Computed values

1. SnSSe (R3m), neutral S-on-Sn antisite (site 1 of 2), 24-atom cell, from the pure elements: DFT-PBEsol formation energy 2.37 eV
2. CsRbH2 (R-3m), neutral Rb antisite on the Cs site (Rb_{Cs}), 28-atom cell, from the pure elements: revPBE (remark: doubtful: it includes the strain energy of another functional's geometry) formation energy -0.11 eV
3. TaWMo2Se8 (Pmm2), neutral Ta antisite on the Mo site (Ta_{Mo}) (site 2 of 2), 24-atom cell, from the pure elements: DFT-PBE (remark: doubtful: it includes the strain energy of another functional's geometry) formation energy -0.23 eV
4. HfTi7Si8 (Pm), neutral interstitial H atom (H_{i}), 32-atom cell, from the pure elements: DFT-r2SCAN formation energy 0.22 eV
5. w-AlN, neutral vacancy on the Al sublattice (V_{Al}), 36-atom cell, N-rich: DFT (LDA) formation energy 6.72 eV
6. SnSi2Ge3 (I-4m2), neutral vacancy on the Si sublattice (V_{Si}), under +1% of biaxial strain in the (001) plane, 54-atom cell, from the pure elements: PET-MAD-S 1.6 (machine-learned potential) formation energy 2.49 eV
7. 2H-ScCuO2 (P63/mmc), neutral Cu-on-Sc antisite, 32-atom cell, from the pure elements: DFT-PBE formation energy 7.95 eV
8. 2H-MoSe2, neutral vacancy on the Se sublattice (V_{Se}), under +3.6% of biaxial strain in the (0001) plane, 24-atom cell, Mo-rich: PET-OMat-S (machine-learned potential) (remark: doubtful: it includes the strain energy of another functional's geometry) formation energy 2.09 eV
9. PtCuAl3 (P3m1), neutral Al antisite on the Cu site (Al_{Cu}), 30-atom cell, from the pure elements: DFT-PBE formation energy 1.29 eV
10. ScInAl2N4 (P2/m), neutral vacancy on the N sublattice (V_{N}) (next to 3 Al, 2 In and 1 Sc), 32-atom cell, from the pure elements: DFT-PBEsol formation energy 3.02 eV
11. PbGeSi14 (P-42m), neutral interstitial Li atom (Li_{i}), 32-atom cell, from the pure elements: RPBE (remark: doubtful: it includes the strain energy of another functional's geometry) formation energy 0.22 eV
12. In2Ga2AlAs5 (R3m), neutral Al antisite on the In site (Al_{In}) (site 1 of 2), 40-atom cell, from the pure elements: DFT (LDA) (remark: doubtful: it includes the strain energy of another functional's geometry) formation energy -0.35 eV
13. CuIn5O8 (F-43m), neutral vacancy on the In sublattice (V_{In}) (6-fold site), 28-atom cell, from the pure elements: RPBE formation energy 5.07 eV
14. WMoN2 (P3m1), neutral vacancy on the W sublattice (V_{W}) (site 2 of 2), 32-atom cell, from the pure elements: MACE-MPA-0 (machine-learned potential) formation energy -0.35 eV
15. fluorite CdF2 (Fm-3m), neutral F interstitial, 24-atom cell, F-rich: SevenNet-0 (machine-learned potential) formation energy 0.50 eV
16. GeSi2N4 (Pm), neutral vacancy on the N sublattice (V_{N}) (site 2 of 8), 28-atom cell, from the pure elements: PET-OMat-S (machine-learned potential) formation energy 3.11 eV
17. Ga3AlO6 (Cm), neutral vacancy on the O sublattice (V_{O}) (site 2 of 6), 30-atom cell, from the pure elements: vdW-DF-cx (remark: doubtful: it includes the strain energy of another functional's geometry) formation energy 4.17 eV
18. RbKBa6 (P-6m2), neutral vacancy on the Ba sublattice (V_{Ba}) (site 2 of 2), 24-atom cell, from the pure elements: SevenNet-l3i5 (machine-learned potential) formation energy 0.08 eV
19. In (R-3m), neutral In interstitial (In_{i}), 27-atom cell, from the pure elements: DFT-r2SCAN (remark: doubtful: the cell, or its vacuum, may be too small for this result) formation energy 0.43 eV
20. Mn6SnBi (P-6m2), neutral vacancy on the Mn sublattice (V_{Mn}) (10-fold site), 24-atom cell, from the pure elements: DFT-PBE formation energy 0.49 eV
21. Ti6GaBSb (P-6), neutral interstitial H atom (H_{i}), 27-atom cell, from the pure elements: PET-MAD-S 1.6 (machine-learned potential) formation energy -0.59 eV
22. CaH2O2, neutral vacancy on the O sublattice (V_{O}) in a sheet, 35-atom cell, from the pure elements: SevenNet-l3i5 (machine-learned potential) formation energy 4.21 eV
23. Co2FeAl (Fm-3m), neutral Co antisite on the Al site (Co_{Al}), 32-atom cell, from the pure elements: PET-OMat-S (machine-learned potential) formation energy 1.75 eV
24. Al3BN4 (Cmc2_1), neutral interstitial Cu atom (Cu_{i}), 32-atom cell, from the pure elements: DFT-r2SCAN formation energy 6.61 eV